Q: What does binary-encounter-Bethe (BEB) theory on G0W0 levels//ωB97X-D3(BJ) give for gaseous Ni(O2CH)2 (name: bis(formato)nickel) (remark: not checked against measurements; a ground state's spin is unsure)?
A: The total electron-impact ionization cross section at 12 eV is 0.0657 Å², the total electron-impact ionization cross section at 15 eV is 0.958 Å², the total electron-impact ionization cross section at 20 eV is 3.08 Å², the total electron-impact ionization cross section at 30 eV is 6.87 Å², the total electron-impact ionization cross section at 50 eV is 10.8 Å² and the total electron-impact ionization cross section at 70 eV is 12.4 Å².

Task: estimate the binary-encounter-Bethe (BEB) theory on G0W0 levels//ωB97X-D3(BJ) result for gaseous C2H4 (name: ethylene) (remark: not checked against measurements).
Answer: total electron-impact ionization cross section at 12 eV 0.173 Å², total electron-impact ionization cross section at 15 eV 0.668 Å², total electron-impact ionization cross section at 20 eV 1.86 Å², total electron-impact ionization cross section at 30 eV 3.72 Å², total electron-impact ionization cross section at 50 eV 5.21 Å² and total electron-impact ionization cross section at 70 eV 5.50 Å²

Task: estimate the binary-encounter-Bethe (BEB) theory on G0W0 levels//ωB97X-D3(BJ) result for gaseous AsClBr2 (name: dibromochloroarsine) (remark: not checked against measurements).
Answer: total electron-impact ionization cross section at 12 eV 0.681 Å², total electron-impact ionization cross section at 15 eV 3.22 Å², total electron-impact ionization cross section at 20 eV 7.29 Å², total electron-impact ionization cross section at 30 eV 12.2 Å², total electron-impact ionization cross section at 50 eV 15.5 Å² and total electron-impact ionization cross section at 70 eV 15.7 Å²

Q: What does binary-encounter-Bethe (BEB) theory on G0W0 levels//ωB97X-D3(BJ) give for gaseous SbF2Br (name: bromodifluoroantimony) (remark: not checked against measurements)?
A: The total electron-impact ionization cross section at 12 eV is 0.192 Å², the total electron-impact ionization cross section at 15 eV is 1.25 Å², the total electron-impact ionization cross section at 20 eV is 3.44 Å², the total electron-impact ionization cross section at 30 eV is 6.60 Å², the total electron-impact ionization cross section at 50 eV is 9.24 Å² and the total electron-impact ionization cross section at 70 eV is 9.91 Å².

Task: estimate the binary-encounter-Bethe (BEB) theory on G0W0 levels//ωB97X-D3(BJ) result for gaseous ReO2H (name: hydridodioxorhenium) (remark: not checked against measurements; a ground state's spin is unsure).
Answer: total electron-impact ionization cross section at 12 eV 0.125 Å², total electron-impact ionization cross section at 15 eV 0.842 Å², total electron-impact ionization cross section at 20 eV 2.72 Å², total electron-impact ionization cross section at 30 eV 5.27 Å², total electron-impact ionization cross section at 50 eV 7.51 Å² and total electron-impact ionization cross section at 70 eV 8.18 Å²

Task: estimate the binary-encounter-Bethe (BEB) theory on G0W0 levels//ωB97X-D3(BJ) result for gaseous InHMeCl (name: chlorohydrido(methyl)indium) (remark: not checked against measurements).
Answer: total electron-impact ionization cross section at 12 eV 0.458 Å², total electron-impact ionization cross section at 15 eV 1.97 Å², total electron-impact ionization cross section at 20 eV 4.71 Å², total electron-impact ionization cross section at 30 eV 8.22 Å², total electron-impact ionization cross section at 50 eV 11.0 Å² and total electron-impact ionization cross section at 70 eV 11.5 Å²

Task: estimate the binary-encounter-Bethe (BEB) theory on G0W0 levels//ωB97X-D3(BJ) result for gaseous PClBr2 (name: dibromochlorophosphine) (remark: not checked against measurements).
Answer: total electron-impact ionization cross section at 12 eV 0.677 Å², total electron-impact ionization cross section at 15 eV 2.98 Å², total electron-impact ionization cross section at 20 eV 6.91 Å², total electron-impact ionization cross section at 30 eV 11.7 Å², total electron-impact ionization cross section at 50 eV 15.0 Å² and total electron-impact ionization cross section at 70 eV 15.3 Å²

Q: What does binary-encounter-Bethe (BEB) theory on G0W0 levels//ωB97X-D3(BJ) give for gaseous HfCl3(acac) (name: (acetylacetonato)trichlorohafnium) (remark: not checked against measurements)?
A: The total electron-impact ionization cross section at 12 eV is 0.679 Å², the total electron-impact ionization cross section at 15 eV is 4.07 Å², the total electron-impact ionization cross section at 20 eV is 10.6 Å², the total electron-impact ionization cross section at 30 eV is 20.0 Å², the total electron-impact ionization cross section at 50 eV is 27.7 Å² and the total electron-impact ionization cross section at 70 eV is 29.4 Å².

Q: What does binary-encounter-Bethe (BEB) theory on G0W0 levels//ωB97X-D3(BJ) give for gaseous Zn(NCO)2 (name: bis(isocyanato)zinc) (remark: not checked against measurements)?
A: The total electron-impact ionization cross section at 12 eV is 0.169 Å², the total electron-impact ionization cross section at 15 eV is 0.994 Å², the total electron-impact ionization cross section at 20 eV is 2.97 Å², the total electron-impact ionization cross section at 30 eV is 6.46 Å², the total electron-impact ionization cross section at 50 eV is 10.0 Å² and the total electron-impact ionization cross section at 70 eV is 11.3 Å².